Relaxed structures from a DFT study of an adatom of Al on the Se face on free-standing monolayer MoSSe (Janus 2H)

They can include metastable forms and reference structures, such as a clean host or a free molecule. Learned potentials proposed many of the starting structures, and made any amorphous part.

A slab (AlMo36S36Se36, net moment 1 μB), relaxed in HSE06:
109
Lattice="19.289 0 0 -9.6445 16.7047 0 0 0 19" pbc="T T F"
Al 16.162 0.051 6.899
Se 4.763 15.742 8.83
Se 0.048 1.883 8.871
Se 3.24 1.863 8.893
Se 6.437 1.859 8.898
Se 9.637 1.858 8.893
Se 12.84 1.867 8.873
Se 16.089 1.879 8.881
Se 4.833 4.646 8.9
Se 8.041 4.645 8.901
Se 11.25 4.648 8.897
Se 14.464 4.647 8.891
Se -1.594 4.659 8.883
Se 1.626 4.658 8.893
Se -3.214 7.427 8.899
Se 0.004 7.433 8.894
Se 3.221 7.429 8.899
Se 6.436 7.425 8.901
Se 9.648 7.426 8.903
Se 12.86 7.428 8.901
Se -4.822 10.208 8.901
Se -1.611 10.208 8.898
Se 1.601 10.203 8.894
Se 4.821 10.2 8.893
Se 8.043 10.202 8.897
Se 11.256 10.207 8.901
Se -6.427 12.991 8.899
Se -3.217 12.989 8.898
Se -0.009 12.987 8.893
Se 3.198 12.97 8.884
Se 6.429 12.97 8.873
Se 9.649 12.986 8.891
Se -8.013 15.779 8.882
Se -4.812 15.775 8.894
Se -1.615 15.774 8.894
Se 1.58 15.773 8.884
Se 8.065 15.778 8.88
Mo 0.056 0.045 10.563
Mo 3.229 -0.001 10.574
Mo 6.433 0 10.58
Mo 9.635 -0.001 10.574
Mo 12.84 0.002 10.554
Mo -1.54 2.81 10.564
Mo 1.633 2.798 10.571
Mo 4.835 2.789 10.581
Mo 8.041 2.787 10.581
Mo 11.249 2.783 10.571
Mo 14.449 2.782 10.56
Mo -3.209 5.563 10.573
Mo 0.006 5.58 10.574
Mo 3.226 5.577 10.581
Mo 6.436 5.572 10.585
Mo 9.647 5.571 10.584
Mo 12.862 5.57 10.579
Mo -4.821 8.353 10.583
Mo -1.605 8.354 10.58
Mo 1.609 8.355 10.58
Mo 4.827 8.354 10.582
Mo 8.041 8.353 10.584
Mo 11.254 8.353 10.585
Mo -6.429 11.137 10.583
Mo -3.216 11.136 10.583
Mo -0.002 11.135 10.579
Mo 3.209 11.128 10.574
Mo 6.428 11.134 10.571
Mo 9.647 11.138 10.579
Mo -8.039 13.928 10.573
Mo -4.82 13.922 10.58
Mo -1.609 13.919 10.579
Mo 1.602 13.917 10.568
Mo 4.815 13.903 10.554
Mo 8.026 13.906 10.56
Mo 6.34 16.653 10.553
S 16.095 1.839 12.039
S 8.033 15.803 12.039
S 12.861 1.848 12.077
S 0.028 1.872 12.085
S 3.229 1.858 12.09
S 6.437 1.857 12.097
S 9.648 1.854 12.092
S -1.593 4.643 12.091
S 4.829 4.644 12.099
S 8.042 4.641 12.1
S 11.257 4.636 12.094
S 14.471 4.625 12.086
S 1.617 4.651 12.09
S -3.212 7.418 12.093
S 0.003 7.428 12.096
S 3.219 7.43 12.097
S 6.433 7.428 12.1
S 9.648 7.426 12.101
S 12.863 7.422 12.099
S -4.822 10.208 12.1
S -1.607 10.208 12.097
S 1.606 10.209 12.096
S 4.823 10.212 12.092
S 8.036 10.214 12.093
S 11.252 10.212 12.099
S -6.434 12.998 12.093
S -3.215 12.993 12.097
S 0.001 12.993 12.092
S 3.213 12.987 12.081
S 6.424 12.998 12.077
S 9.634 13.004 12.086
S -8.027 15.787 12.091
S -4.817 15.777 12.096
S -1.608 15.775 12.095
S 1.602 15.777 12.081
S 4.781 15.753 12.085

A slab (AlMo36S36Se36, charge -1, net moment 2 μB), relaxed in HSE06:
109
Lattice="19.289 0 0 -9.6445 16.7047 0 0 0 19" pbc="T T F"
Al 6.404 16.698 6.906
Se 0.027 1.871 8.876
Se 3.226 1.858 8.895
Se 6.429 1.857 8.898
Se 9.631 1.859 8.895
Se 12.831 1.874 8.876
Se 16.073 1.874 8.882
Se 1.615 4.649 8.895
Se 4.825 4.642 8.9
Se 8.034 4.642 8.9
Se 11.243 4.65 8.895
Se -1.601 4.65 8.894
Se 14.459 4.652 8.892
Se -3.215 7.428 8.895
Se 0.001 7.429 8.897
Se 3.215 7.424 8.899
Se 6.43 7.421 8.9
Se 9.644 7.424 8.897
Se 12.858 7.43 8.895
Se -4.821 10.209 8.897
Se -1.609 10.209 8.898
Se 1.604 10.205 8.898
Se 4.818 10.197 8.895
Se 8.041 10.197 8.895
Se 11.256 10.205 8.895
Se -6.426 12.99 8.895
Se -3.215 12.991 8.898
Se -0.003 12.991 8.896
Se 3.21 12.982 8.894
Se 6.431 12.961 8.876
Se 9.651 12.98 8.893
Se -8.024 15.777 8.894
Se -4.817 15.775 8.896
Se -1.612 15.775 8.897
Se 1.595 15.778 8.894
Se 4.806 15.768 8.884
Se 8.054 15.766 8.88
Mo 0.021 0.026 10.567
Mo 3.222 0 10.576
Mo 6.429 0.001 10.578
Mo 9.638 0.001 10.576
Mo 12.83 0.033 10.57
Mo 16.086 0.001 10.581
Mo -1.572 2.788 10.567
Mo 1.616 2.789 10.57
Mo 4.826 2.784 10.58
Mo 8.032 2.786 10.58
Mo 11.242 2.79 10.569
Mo 14.428 2.794 10.568
Mo -3.217 5.57 10.571
Mo 0.004 5.574 10.576
Mo 3.217 5.571 10.58
Mo 6.43 5.568 10.581
Mo 9.641 5.573 10.579
Mo 12.857 5.576 10.575
Mo 4.821 8.348 10.58
Mo 8.039 8.348 10.58
Mo -4.821 8.353 10.577
Mo -1.609 8.353 10.578
Mo 1.608 8.351 10.578
Mo 11.251 8.352 10.577
Mo -6.429 11.137 10.577
Mo -3.215 11.136 10.577
Mo -0.003 11.138 10.578
Mo 3.213 11.131 10.576
Mo 6.43 11.127 10.57
Mo 9.65 11.13 10.575
Mo -8.036 13.918 10.571
Mo -4.822 13.919 10.578
Mo -1.608 13.918 10.578
Mo 1.606 13.92 10.571
Mo 4.837 13.882 10.569
Mo 8.027 13.886 10.568
S 0.011 1.862 12.084
S 3.216 1.857 12.089
S 6.43 1.854 12.093
S 9.642 1.858 12.088
S 12.846 1.867 12.085
S 16.072 1.868 12.066
S -1.605 4.639 12.083
S 1.609 4.64 12.089
S 4.824 4.641 12.094
S 8.035 4.641 12.094
S 11.249 4.643 12.087
S 14.462 4.642 12.085
S -3.215 7.421 12.088
S 0 7.426 12.091
S 3.213 7.425 12.093
S 6.43 7.423 12.094
S 9.647 7.426 12.093
S 12.858 7.427 12.09
S -4.821 10.209 12.091
S -1.609 10.209 12.091
S 1.606 10.207 12.09
S 4.823 10.206 12.088
S 8.038 10.206 12.088
S 11.254 10.206 12.091
S -6.432 12.994 12.089
S -3.215 12.991 12.091
S 0.003 12.994 12.089
S 3.217 12.99 12.084
S 6.433 12.977 12.085
S 9.644 12.988 12.085
S -8.035 15.779 12.083
S -4.82 15.776 12.091
S -1.61 15.776 12.09
S 1.604 15.78 12.085
S 4.814 15.773 12.063
S 8.05 15.768 12.069

A slab (AlMo36S36Se36, charge -1), relaxed in HSE06:
109
Lattice="19.289 0 0 -9.6445 16.7047 0 0 0 19" pbc="T T F"
Al 16.65 0.332 6.833
Se -0.008 1.851 8.811
Se 16.069 1.879 8.841
Se 4.816 15.773 8.846
Se 8.054 15.76 8.841
Se 3.21 1.851 8.903
Se 6.425 1.855 8.909
Se 9.642 1.857 8.904
Se 12.858 1.863 8.891
Se -1.599 4.615 8.923
Se 1.601 4.639 8.903
Se 4.818 4.638 8.907
Se 8.032 4.639 8.908
Se 11.246 4.645 8.905
Se 14.454 4.657 8.896
Se -3.213 7.421 8.908
Se -0.002 7.42 8.907
Se 3.212 7.421 8.909
Se 6.427 7.42 8.908
Se 9.642 7.423 8.91
Se 12.856 7.429 8.908
Se -4.822 10.209 8.906
Se -1.609 10.208 8.906
Se 1.606 10.206 8.905
Se 4.822 10.206 8.904
Se 8.038 10.201 8.906
Se 11.254 10.203 8.908
Se -6.431 12.996 8.908
Se -3.216 12.992 8.906
Se -0.002 12.991 8.901
Se 3.21 12.988 8.89
Se 6.435 12.988 8.891
Se 9.652 12.973 8.897
Se -8.054 15.797 8.923
Se -4.827 15.777 8.907
Se -1.61 15.776 8.905
Se 1.601 15.775 8.89
Mo 6.407 16.692 10.535
Mo 3.218 0.001 10.591
Mo 9.645 0.001 10.583
Mo -0.01 0.104 10.592
Mo -1.522 2.724 10.592
Mo 1.585 2.771 10.581
Mo 4.818 2.786 10.59
Mo 8.036 2.783 10.589
Mo 11.251 2.782 10.584
Mo 14.452 2.807 10.579
Mo 0.003 5.571 10.591
Mo 3.214 5.564 10.59
Mo 6.426 5.566 10.591
Mo 9.639 5.567 10.591
Mo 12.854 5.571 10.588
Mo 16.052 5.565 10.588
Mo 8.034 8.348 10.591
Mo -4.82 8.355 10.589
Mo -1.605 8.353 10.59
Mo 1.604 8.351 10.589
Mo 4.82 8.352 10.589
Mo 11.25 8.351 10.592
Mo -6.426 11.137 10.589
Mo -3.215 11.136 10.588
Mo 0 11.139 10.586
Mo 3.216 11.136 10.583
Mo 6.427 11.137 10.584
Mo 9.644 11.13 10.588
Mo -4.821 13.922 10.59
Mo -1.605 13.919 10.586
Mo 1.609 13.921 10.577
Mo 4.823 13.928 10.567
Mo 8.049 13.896 10.579
Mo 11.238 13.903 10.588
Mo -3.217 16.702 10.589
Mo 3.222 16.701 10.567
S 16.084 1.848 12.058
S 3.207 1.856 12.099
S 6.427 1.855 12.103
S 9.646 1.852 12.101
S 12.869 1.851 12.091
S -1.607 4.617 12.087
S 1.603 4.633 12.099
S 4.818 4.638 12.107
S 8.033 4.637 12.106
S 11.249 4.636 12.103
S 14.457 4.638 12.104
S -3.215 7.421 12.103
S -0.003 7.423 12.107
S 3.212 7.422 12.104
S 6.425 7.422 12.106
S 9.642 7.423 12.107
S 12.861 7.426 12.105
S -4.821 10.209 12.106
S -1.606 10.21 12.103
S 1.608 10.212 12.101
S 4.82 10.212 12.101
S 8.032 10.208 12.103
S 11.254 10.209 12.105
S -6.433 12.994 12.103
S -3.213 12.993 12.103
S 0.006 12.996 12.099
S 3.222 12.999 12.09
S 6.43 13.004 12.091
S 9.638 12.985 12.104
S -8.057 15.788 12.087
S -4.825 15.775 12.107
S -1.604 15.776 12.101
S 1.616 15.779 12.09
S 4.833 15.783 12.085
S 8.035 15.789 12.058
S 0.024 1.87 12.167

A slab (AlMo36S36Se36, charge +1), relaxed in rev-vdW-DF2:
109
Lattice="19.416 0 0 -9.708 16.8147 0 0 0 19" pbc="T T F"
Al 8.093 14.012 6.866
Se 6.422 13.048 8.837
Se 9.759 13.048 8.839
Se 8.09 15.938 8.837
Se 0.012 1.888 8.872
Se 3.248 1.879 8.88
Se 6.476 1.87 8.889
Se 9.705 1.87 8.889
Se 12.933 1.879 8.881
Se 16.168 1.888 8.872
Se -1.618 4.675 8.887
Se 1.621 4.677 8.887
Se 4.856 4.67 8.889
Se 8.091 4.666 8.889
Se 11.325 4.67 8.89
Se 14.559 4.677 8.888
Se -3.235 7.474 8.893
Se -0.001 7.474 8.892
Se 3.233 7.468 8.887
Se 6.469 7.458 8.881
Se 9.712 7.458 8.882
Se 12.948 7.467 8.888
Se 8.091 10.242 8.853
Se -4.85 10.273 8.888
Se -1.617 10.274 8.893
Se 1.615 10.273 8.887
Se 4.844 10.256 8.873
Se 11.338 10.256 8.874
Se -6.449 13.078 8.873
Se -3.228 13.077 8.887
Se -0.006 13.077 8.888
Se 3.214 13.078 8.873
Se -8.061 15.897 8.852
Se -4.838 15.884 8.88
Se -1.617 15.882 8.889
Se 1.604 15.884 8.881
Se 4.825 15.897 8.853
Mo 8.09 14.012 10.508
Mo 0.019 -0.001 10.562
Mo 3.244 0.004 10.58
Mo 6.475 0.002 10.596
Mo 9.706 0.002 10.596
Mo 12.937 0.004 10.581
Mo 16.161 -0.001 10.563
Mo 1.624 2.804 10.588
Mo 4.858 2.803 10.596
Mo 8.09 2.802 10.599
Mo 11.323 2.803 10.597
Mo 14.557 2.803 10.589
Mo 17.798 2.794 10.583
Mo 0.002 5.602 10.597
Mo 3.239 5.603 10.597
Mo 6.474 5.601 10.596
Mo 9.707 5.601 10.597
Mo 12.942 5.603 10.598
Mo 16.179 5.602 10.598
Mo -1.617 8.407 10.601
Mo 1.621 8.407 10.597
Mo 4.856 8.402 10.589
Mo 8.09 8.399 10.581
Mo 11.325 8.401 10.59
Mo 14.56 8.407 10.598
Mo -3.237 11.212 10.598
Mo 0.002 11.212 10.598
Mo 3.244 11.214 10.584
Mo 6.483 11.193 10.564
Mo 9.698 11.193 10.564
Mo 12.938 11.214 10.584
Mo -8.081 14.029 10.563
Mo -4.849 14.016 10.589
Mo -1.618 14.014 10.598
Mo 1.614 14.016 10.589
Mo 4.845 14.029 10.564
S 0.003 1.854 12.112
S 3.238 1.865 12.124
S 6.473 1.868 12.133
S 9.708 1.868 12.134
S 12.943 1.865 12.125
S 16.178 1.854 12.113
S -1.617 4.659 12.125
S 1.62 4.666 12.13
S 4.856 4.669 12.133
S 8.09 4.669 12.134
S 11.325 4.669 12.133
S 14.561 4.666 12.131
S -3.238 7.471 12.133
S 0.003 7.471 12.132
S 3.241 7.473 12.13
S 6.476 7.473 12.125
S 9.705 7.473 12.126
S 12.94 7.473 12.131
S -4.863 10.281 12.126
S -1.617 10.278 12.133
S 1.629 10.281 12.126
S 4.869 10.279 12.113
S 8.09 10.276 12.109
S 11.312 10.28 12.114
S -6.482 13.088 12.113
S -3.238 13.082 12.131
S 0.003 13.082 12.131
S 3.247 13.088 12.114
S 6.49 13.088 12.067
S 9.69 13.089 12.067
S -8.09 15.881 12.107
S -4.856 15.883 12.124
S -1.618 15.882 12.133
S 1.62 15.883 12.125
S 4.854 15.88 12.107
S 8.091 15.86 12.067

A slab (AlMo36S36Se36, net moment 1 μB), relaxed in rev-vdW-DF2:
109
Lattice="19.416 0 0 -9.708 16.8147 0 0 0 19" pbc="T T F"
Al 6.455 16.596 6.873
Se 16.18 1.906 8.81
Se 6.472 13.065 8.82
Se 4.805 15.857 8.824
Se 8.137 15.857 8.823
Se 0.02 1.878 8.858
Se 3.249 1.871 8.878
Se 6.472 1.872 8.882
Se 9.695 1.871 8.877
Se 12.925 1.877 8.853
Se -1.609 4.689 8.853
Se 1.627 4.676 8.874
Se 4.858 4.673 8.88
Se 8.086 4.673 8.88
Se 11.318 4.676 8.872
Se 14.555 4.688 8.853
Se -3.235 7.479 8.869
Se 0.002 7.478 8.875
Se 3.238 7.474 8.879
Se 6.472 7.472 8.878
Se 9.707 7.474 8.879
Se 12.943 7.478 8.874
Se -4.851 10.279 8.876
Se -1.619 10.279 8.877
Se 1.616 10.274 8.877
Se 4.851 10.269 8.868
Se 8.093 10.27 8.868
Se 11.33 10.274 8.875
Se -6.47 13.08 8.879
Se -3.235 13.081 8.881
Se 0 13.08 8.882
Se 3.234 13.066 8.869
Se 9.712 13.066 8.866
Se -8.066 15.885 8.867
Se -4.847 15.884 8.881
Se -1.624 15.883 8.881
Se 1.596 15.886 8.87
Mo 16.18 0.009 10.503
Mo 0.019 0.008 10.573
Mo 3.242 0.004 10.586
Mo 6.472 0.004 10.592
Mo 9.702 0.004 10.587
Mo 12.926 0.013 10.574
Mo -1.618 2.804 10.556
Mo 1.624 2.808 10.58
Mo 4.858 2.806 10.591
Mo 8.087 2.806 10.59
Mo 11.322 2.807 10.578
Mo 14.56 2.801 10.553
Mo -3.235 5.602 10.568
Mo 0.004 5.605 10.577
Mo 3.238 5.607 10.587
Mo 6.473 5.608 10.589
Mo 9.707 5.606 10.586
Mo 12.941 5.605 10.576
Mo -4.852 8.407 10.581
Mo -1.619 8.407 10.582
Mo 1.619 8.409 10.586
Mo 4.857 8.407 10.585
Mo 8.088 8.408 10.584
Mo 11.326 8.409 10.584
Mo -6.472 11.209 10.585
Mo -3.235 11.211 10.587
Mo 0.001 11.209 10.586
Mo 3.238 11.207 10.58
Mo 6.472 11.217 10.568
Mo 9.707 11.207 10.578
Mo -8.093 14.023 10.578
Mo -4.853 14.015 10.589
Mo -1.618 14.015 10.59
Mo 1.624 14.024 10.58
Mo 4.886 13.989 10.561
Mo 8.059 13.992 10.557
S 16.179 1.849 12.071
S -0.009 1.871 12.101
S 3.236 1.873 12.121
S 6.473 1.872 12.127
S 9.71 1.874 12.12
S 12.953 1.873 12.103
S -1.618 4.661 12.1
S 1.616 4.673 12.116
S 4.855 4.675 12.124
S 8.091 4.675 12.123
S 11.329 4.673 12.115
S 14.563 4.66 12.098
S -3.236 7.465 12.111
S -0.002 7.471 12.115
S 3.238 7.476 12.12
S 6.473 7.477 12.121
S 9.708 7.476 12.119
S 12.947 7.47 12.114
S -4.854 10.274 12.118
S -1.618 10.274 12.119
S 1.621 10.279 12.119
S 4.86 10.281 12.111
S 8.086 10.282 12.11
S 11.323 10.279 12.117
S -6.48 13.082 12.116
S -3.236 13.078 12.123
S 0.009 13.082 12.117
S 3.253 13.083 12.104
S 6.474 13.076 12.118
S 9.692 13.084 12.101
S -8.092 15.889 12.115
S -4.854 15.882 12.124
S -1.618 15.882 12.125
S 1.621 15.89 12.116
S 4.871 15.887 12.063
S 8.072 15.887 12.063

A slab (AlMo36S36Se36, charge -1), relaxed in r2SCAN+rVV10:
109
Lattice="19.4219 0 0 -9.7109 16.8198 0 0 0 19" pbc="T T F"
Al 6.326 16.783 6.945
Se 0.024 1.884 8.815
Se 3.248 1.871 8.837
Se 6.473 1.87 8.842
Se 9.697 1.87 8.832
Se 12.926 1.885 8.785
Se 16.182 1.916 8.785
Se -1.608 4.69 8.826
Se 1.627 4.682 8.838
Se 4.858 4.674 8.844
Se 8.089 4.673 8.841
Se 11.321 4.68 8.832
Se 14.556 4.688 8.823
Se -3.236 7.48 8.836
Se 0.002 7.48 8.841
Se 3.238 7.474 8.843
Se 6.473 7.471 8.841
Se 9.71 7.475 8.838
Se 12.947 7.481 8.835
Se -4.853 10.28 8.838
Se -1.619 10.279 8.841
Se 1.615 10.273 8.844
Se 4.85 10.265 8.835
Se 8.094 10.268 8.833
Se 11.334 10.274 8.834
Se -6.469 13.08 8.834
Se -3.237 13.08 8.84
Se -0.003 13.08 8.842
Se 3.23 13.059 8.836
Se 6.476 13.056 8.798
Se 9.722 13.064 8.818
Se -8.073 15.884 8.822
Se -4.85 15.884 8.839
Se -1.624 15.885 8.842
Se 1.599 15.891 8.836
Se 4.8 15.854 8.776
Se 8.13 15.861 8.782
Mo 0.007 0.011 10.502
Mo 3.243 0.002 10.524
Mo 6.472 0.003 10.533
Mo 9.705 0.007 10.527
Mo 16.185 0 10.454
Mo 12.921 0.059 10.511
Mo -1.603 2.806 10.506
Mo 1.627 2.807 10.522
Mo 4.858 2.802 10.532
Mo 8.091 2.806 10.529
Mo 11.329 2.803 10.514
Mo 14.535 2.798 10.494
Mo -3.237 5.605 10.518
Mo 0.005 5.611 10.526
Mo 3.238 5.609 10.533
Mo 6.475 5.607 10.534
Mo 9.707 5.61 10.527
Mo 12.946 5.612 10.519
Mo -1.619 8.41 10.529
Mo 1.62 8.406 10.534
Mo 4.857 8.405 10.531
Mo 8.093 8.405 10.528
Mo 11.329 8.409 10.528
Mo 14.565 8.408 10.526
Mo -6.476 11.214 10.525
Mo -3.238 11.213 10.531
Mo -0.005 11.213 10.532
Mo 3.239 11.204 10.529
Mo 6.474 11.211 10.517
Mo 9.715 11.209 10.518
Mo -4.857 14.015 10.527
Mo -1.622 14.012 10.531
Mo 1.621 14.014 10.525
Mo 4.878 13.965 10.516
Mo 8.084 13.996 10.494
Mo 11.327 14.015 10.515
S -0.006 1.864 12.031
S 3.237 1.866 12.048
S 9.713 1.874 12.045
S 12.945 1.885 12.047
S 16.176 1.853 11.99
S -1.616 4.662 12.036
S 1.618 4.672 12.049
S 11.33 4.673 12.039
S 14.562 4.66 12.029
S -3.239 7.469 12.044
S 9.711 7.475 12.049
S 12.949 7.473 12.047
S -4.86 10.277 12.048
S 4.861 10.277 12.047
S 8.095 10.279 12.04
S 11.329 10.281 12.046
S -6.481 13.084 12.043
S 0.003 13.084 12.048
S 3.243 13.078 12.042
S 6.488 13.076 12.041
S 9.701 13.084 12.03
S -8.101 15.892 12.033
S -4.858 15.884 12.049
S 1.622 15.894 12.037
S 4.855 15.887 11.982
S 8.075 15.887 11.991
S 6.476 1.871 12.053
S 4.855 4.671 12.054
S 8.094 4.673 12.052
S -0.003 7.474 12.052
S 3.24 7.475 12.055
S 6.476 7.476 12.053
S -1.621 10.276 12.052
S 1.617 10.279 12.052
S -3.24 13.082 12.051
S -1.617 15.885 12.05

A slab (AlMo36S36Se36, charge -1), relaxed in rev-vdW-DF2:
109
Lattice="19.416 0 0 -9.708 16.8147 0 0 0 19" pbc="T T F"
Al 16.576 0.228 6.845
Se -0.003 1.867 8.791
Se 16.177 1.911 8.815
Se 4.837 15.871 8.805
Se 8.125 15.856 8.814
Se 3.235 1.865 8.869
Se 6.47 1.87 8.882
Se 9.706 1.872 8.877
Se 12.94 1.875 8.865
Se -1.608 4.663 8.878
Se 1.615 4.671 8.869
Se 4.853 4.67 8.879
Se 8.086 4.673 8.881
Se 11.32 4.681 8.88
Se 14.547 4.687 8.872
Se -3.236 7.472 8.883
Se 0 7.473 8.878
Se 3.237 7.47 8.882
Se 6.472 7.469 8.881
Se 9.706 7.472 8.883
Se 12.939 7.476 8.881
Se -4.855 10.275 8.879
Se -1.621 10.277 8.875
Se 1.617 10.275 8.876
Se 4.856 10.272 8.877
Se 8.096 10.266 8.88
Se 11.326 10.269 8.881
Se -6.473 13.079 8.883
Se -3.236 13.075 8.875
Se -0.002 13.077 8.867
Se 3.227 13.068 8.852
Se 6.476 13.071 8.864
Se 9.715 13.057 8.872
Se -8.091 15.894 8.878
Se -4.854 15.881 8.878
Se -1.619 15.88 8.876
Se 1.604 15.877 8.852
Mo 6.457 16.806 10.512
Mo 3.238 0.002 10.583
Mo 6.47 -0.001 10.586
Mo 9.709 0.002 10.579
Mo -0.002 0.074 10.571
Mo -1.555 2.763 10.571
Mo 1.596 2.79 10.571
Mo 4.851 2.806 10.587
Mo 8.09 2.803 10.588
Mo 11.323 2.803 10.584
Mo 14.548 2.822 10.583
Mo 0.003 5.605 10.583
Mo 3.237 5.6 10.587
Mo 6.469 5.603 10.589
Mo 9.704 5.608 10.592
Mo 12.939 5.609 10.59
Mo 16.166 5.597 10.585
Mo -4.854 8.41 10.589
Mo -1.615 8.41 10.586
Mo 1.616 8.407 10.586
Mo 4.854 8.407 10.588
Mo 8.09 8.402 10.592
Mo 11.324 8.406 10.592
Mo -6.47 11.209 10.589
Mo -3.236 11.21 10.585
Mo -0.001 11.215 10.581
Mo 3.239 11.21 10.579
Mo 6.471 11.207 10.584
Mo 9.709 11.203 10.59
Mo -4.85 14.014 10.586
Mo -1.614 14.009 10.581
Mo 1.619 14.013 10.569
Mo 4.851 14.026 10.56
Mo 8.099 13.991 10.583
Mo 11.312 14.004 10.585
Mo 3.246 16.805 10.56
S 3.225 1.869 12.111
S 6.469 1.868 12.12
S 9.709 1.863 12.117
S 12.952 1.855 12.106
S 16.19 1.853 12.067
S -1.615 4.649 12.102
S 1.613 4.661 12.111
S 4.85 4.669 12.123
S 8.086 4.669 12.123
S 11.323 4.669 12.123
S 14.554 4.668 12.122
S -3.234 7.468 12.117
S -0.003 7.469 12.119
S 3.234 7.471 12.119
S 6.468 7.471 12.123
S 9.707 7.473 12.129
S 12.945 7.475 12.125
S -4.852 10.277 12.123
S -1.616 10.278 12.118
S 1.619 10.281 12.114
S 4.85 10.279 12.117
S 8.087 10.274 12.123
S 11.328 10.276 12.125
S -6.475 13.082 12.117
S -3.232 13.079 12.118
S 0.008 13.082 12.113
S 3.244 13.086 12.101
S 6.464 13.091 12.106
S 9.702 13.072 12.122
S -8.107 15.894 12.103
S -4.859 15.88 12.12
S -1.613 15.878 12.114
S 1.628 15.883 12.102
S 4.873 15.891 12.09
S 8.082 15.896 12.067
S 0.01 1.874 12.155
